rVV10 run on AuAsSe (Cm, monoclinic) finished: density of states within about 0.2 eV of the Fermi level = 0.317 states/eV per atom
HSE06 run on Ti3W (Amm2, orthorhombic) finished: density of states within about 0.2 eV of the Fermi level = 1.012 states/eV per atom, mean Fermi velocity = 3.281 10⁵ m/s
BEEF-vdW run on La2CCl (R-3m) finished: density of states within about 0.2 eV of the Fermi level = 0.460 states/eV per atom, mean Fermi velocity = 4.109 10⁵ m/s, Drude plasma energy (mean over directions) = 3.211 eV, Drude plasma energy (in the basal plane) = 3.784 eV, Drude plasma energy (along c) = 1.514 eV, resistivity times mean free path, ρλ (mean over directions) = 21.78 10⁻¹⁶ Ω m²
r²SCAN run on Pd8Te (I4/mmm, tetragonal), -1% uniaxial strain along [001] finished: density of states within about 0.2 eV of the Fermi level = 0.974 states/eV per atom, energy relative to the unstrained cell = 0.291 meV/atom, uniaxial stress, positive in tension = -0.587 GPa
r²SCAN run on PdCu4In (F-43m, cubic) finished: density of states within about 0.2 eV of the Fermi level = 0.308 states/eV per atom, Drude plasma energy (mean over directions) = 5.228 eV, resistivity times mean free path, ρλ (mean over directions) = 13.43 10⁻¹⁶ Ω m²
r²SCAN run on WO2 (Fm-3m, cubic) finished: density of states within about 0.2 eV of the Fermi level = 1.543 states/eV per atom, mean Fermi velocity = 1.927 10⁵ m/s
HSE06 run on VPd2Au (P4/mmm, tetragonal), -0.75% uniaxial strain along [100] finished: density of states within about 0.2 eV of the Fermi level = 0.696 states/eV per atom, mean Fermi velocity = 4.734 10⁵ m/s, energy relative to the unstrained cell = 0.387 meV/atom, uniaxial stress, positive in tension = -0.263 GPa
rVV10 run on KAu2P2 (I4/mmm, tetragonal) finished: density of states within about 0.2 eV of the Fermi level = 0.250 states/eV per atom
LDA run on SnGe6C (R3m) finished: density of states within about 0.2 eV of the Fermi level = 0.037 states/eV per atom
rev-vdW-DF2 run on Hf4ON (Cmmm, orthorhombic), on the lattice of Hf4CN finished: density of states within about 0.2 eV of the Fermi level = 0.411 states/eV per atom
HSE12s+SOC run on HfZrTiTe6 (P3m1, trigonal) finished: density of states within about 0.2 eV of the Fermi level = 0.228 states/eV per atom
r²SCAN run on Mo2AuC (R3m) finished: density of states within about 0.2 eV of the Fermi level = 0.739 states/eV per atom, mean Fermi velocity = 3.311 10⁵ m/s, Drude plasma energy (mean over directions) = 4.354 eV, Drude plasma energy (in the basal plane) = 4.652 eV, Drude plasma energy (along c) = 3.688 eV, resistivity times mean free path, ρλ (mean over directions) = 9.961 10⁻¹⁶ Ω m²